{"formula": "D022 NbAl3", "case": "at 10 GPa", "xc": "r2SCAN meta-GGA", "remark": "doubtful", "density of states within about 0.2 eV of the Fermi energy [states/eV per atom]": 0.105}
{"formula": "SnAs", "sg": "No. 107", "case": "same cell size and shape as SnP", "xc": "r2SCAN meta-GGA", "density of states within about 0.2 eV of the Fermi energy [states/eV per atom]": 0.219, "average Fermi velocity [10⁵ m/s]": 15.38, "ħω_p (directional average) [eV]": 7.789, "basal-plane Drude plasma energy ħω_p [eV]": 9.256, "intraband plasma frequency ωp (E ∥ c) [eV]": 3.264, "directionally averaged resistivity–mean free path product [10⁻¹⁶ Ω m²]": 12.44}
{"formula": "TiAgAl2", "sg": "No. 187", "xc": "DFT (PBEsol)", "bulk resistivity × MFP, basal plane [10⁻¹⁶ Ω m²]": 13.23, "ρλ figure of merit for c-axis transport [10⁻¹⁶ Ω m²]": 49.49, "ν_VRH": 0.264, "polycrystalline longitudinal sound velocity [km/s]": 6.094, "S-wave velocity of the polycrystalline material [km/s]": 3.453, "Debye temperature from elastic constants [K]": 453.1}
{"formula": "tetragonal PbTiO3", "sg": "P4mm", "xc": "WC", "hole effective mass (harmonic mean over directions) [m₀]": 0.480}